(Sr, Zr)-codoped w-AlN with Sr on 25% and Zr on 25% of cation sites, stress-free, one quasi-random Al24Sr12Zr12N48 cell, single domain / HSE (remark: not checked against measurements) / elastic constant C11 206 GPa / elastic constant C12 112 GPa / elastic constant C13 96 GPa / elastic constant C33 141 GPa / elastic constant C44 65 GPa
Er-doped wurtzite AlN with Er on 4.17% of cation sites, stress-free, one quasi-random Al46Er2N48 cell, single domain / DFT-LDA (remark: not checked against measurements) / elastic constant C11 373 GPa / elastic constant C12 143 GPa / elastic constant C13 118 GPa / elastic constant C33 343 GPa / elastic constant C44 109 GPa
polar orthorhombic (Pca21) ZrO2 with Al on 6.25% of the cation sites and compensating vacancies on 1.56% of the O sites, (111) film at +2% biaxial strain, one quasi-random Zr30Al2O63 cell, single domain, axis 1 the long one and 3 along the polarization as counted from fluorite / r2SCAN+rVV10 (remark: not checked against measurements; the polar phase is strongly distorted) / elastic constant C11 246 GPa / elastic constant C22 336 GPa / elastic constant C33 369 GPa / elastic constant C23 111 GPa / elastic constant C13 68 GPa / elastic constant C12 73 GPa
(Ca, Si)-codoped w-AlN with Ca on 8.33% and Si on 8.33% of cation sites, (0001) film at +1% biaxial strain, one quasi-random Al40Ca4Si4N48 cell, single domain / GGA-PBEsol (remark: not checked against measurements) / elastic constant C11 316 GPa / elastic constant C12 117 GPa / elastic constant C13 108 GPa / elastic constant C33 283 GPa / elastic constant C44 100 GPa
wurtzite AlN with B on 4.17% of the cation sites, (0001) film at -3% biaxial strain, one quasi-random Al46B2N48 cell, single domain / r²SCAN (remark: not checked against measurements) / elastic constant C11 478 GPa / elastic constant C12 188 GPa / elastic constant C13 113 GPa / elastic constant C33 477 GPa / elastic constant C44 113 GPa
polar orthorhombic (Pca21) Hf0.5Zr0.5O2 with Sc on 6.25% of the cation sites and compensating vacancies on 1.56% of the O sites, (111) film at +3% biaxial strain, one quasi-random Hf15Zr15Sc2O63 cell, single domain, axis 1 the long one and 3 along the polarization as counted from fluorite / r²SCAN (remark: not checked against measurements) / elastic constant C11 176 GPa / elastic constant C22 342 GPa / elastic constant C33 354 GPa / elastic constant C23 89 GPa / elastic constant C13 25 GPa / elastic constant C12 43 GPa
polar orthorhombic (Pca21) Hf0.5Zr0.5O2 with Ga on 12.5% of the cation sites and compensating vacancies on 3.12% of the O sites, (111) film at 0% biaxial strain, one quasi-random Hf14Zr14Ga4O62 cell, single domain, axis 1 the long one and 3 along the polarization as counted from fluorite / GGA-PBEsol (remark: not checked against measurements) / elastic constant C11 308 GPa / elastic constant C22 346 GPa / elastic constant C33 354 GPa / elastic constant C23 121 GPa / elastic constant C13 93 GPa / elastic constant C12 123 GPa
ZrO2 in the polar orthorhombic Pca2_1 structure with Y replacing 6.25% of the cations and O vacancies on 1.56% (compensating) and 1.56% (uncompensated) of the O sites, stress-free, one quasi-random Zr30Y2O62 cell, single domain, axis 1 the long one and 3 along the polarization as counted from fluorite / r²SCAN (remark: not checked against measurements) / elastic constant C11 332 GPa / elastic constant C22 367 GPa / elastic constant C33 363 GPa / elastic constant C23 123 GPa / elastic constant C13 105 GPa / elastic constant C12 134 GPa
wurtzite BeO, stress-free, single domain / GGA-PBEsol (remark: not checked against measurements) / elastic constant C11 437 GPa / elastic constant C12 125 GPa / elastic constant C13 89 GPa / elastic constant C33 475 GPa / elastic constant C44 138 GPa
polar orthorhombic (Pca21) Hf0.5Zr0.5O2 with Al on 6.25% of the cation sites and compensating vacancies on 1.56% of the O sites, (001) film at -1% biaxial strain, one quasi-random Hf15Zr15Al2O63 cell, single domain, axis 1 the long one and 3 along the polarization as counted from fluorite / r²SCAN (remark: not checked against measurements) / elastic constant C11 348 GPa / elastic constant C22 398 GPa / elastic constant C33 411 GPa / elastic constant C23 139 GPa / elastic constant C13 101 GPa / elastic constant C12 147 GPa
wurtzite Al0.75Sc0.25N:Hf with 18.8% cation-site substitution and 6.25% of cation sites vacant for charge compensation, stress-free, one quasi-random Al24Sc12Hf9N48 cell, single domain / HSE (remark: not checked against measurements) / elastic constant C11 277 GPa / elastic constant C12 167 GPa / elastic constant C13 135 GPa / elastic constant C33 156 GPa / elastic constant C44 123 GPa
wurtzite AlN doped with 8.33% In on the cation sites, with the dopants aligned in continuous columns along the c axis, stress-free, Al44In4N48 cell, single domain / GGA-PBEsol (remark: not checked against measurements) / elastic constant C11 359 GPa / elastic constant C12 133 GPa / elastic constant C13 104 GPa / elastic constant C33 349 GPa / elastic constant C44 103 GPa
(Mg, Si)-codoped w-Al0.67Sc0.33N with Mg on 8.33% and Si on 8.33% of cation sites, stress-free, one quasi-random Al24Sc16Si4Mg4N48 cell, single domain / DFT-LDA (remark: not checked against measurements) / elastic constant C11 296 GPa / elastic constant C12 154 GPa / elastic constant C13 138 GPa / elastic constant C33 162 GPa / elastic constant C44 98 GPa
polar Pca2₁ ZrO2 with cation-site fractions of 3.12% Ga and 3.12% Ta, stress-free, one quasi-random Zr30GaTaO64 cell, single domain, axis 1 the long one and 3 along the polarization as counted from fluorite / GGA-PBEsol (remark: not checked against measurements) / elastic constant C11 343 GPa / elastic constant C22 367 GPa / elastic constant C33 364 GPa / elastic constant C23 123 GPa / elastic constant C13 104 GPa / elastic constant C12 133 GPa
polar orthorhombic (Pca21) ZrO2 with Ca on 3.12% of the cation sites and compensating vacancies on 1.56% of the O sites, (001) film at -3% biaxial strain, one quasi-random Zr31CaO63 cell, single domain, axis 1 the long one and 3 along the polarization as counted from fluorite / r2SCAN+rVV10 (remark: not checked against measurements) / elastic constant C11 444 GPa / elastic constant C22 367 GPa / elastic constant C33 411 GPa / elastic constant C23 155 GPa / elastic constant C13 147 GPa / elastic constant C12 217 GPa
polar Pca2₁ ZrO2 with cation-site fractions of 3.12% Ga and 3.12% Nb, stress-free, one quasi-random Zr30GaNbO64 cell, single domain, axis 1 the long one and 3 along the polarization as counted from fluorite / r2SCAN+rVV10 (remark: not checked against measurements) / elastic constant C11 347 GPa / elastic constant C22 376 GPa / elastic constant C33 375 GPa / elastic constant C23 122 GPa / elastic constant C13 100 GPa / elastic constant C12 130 GPa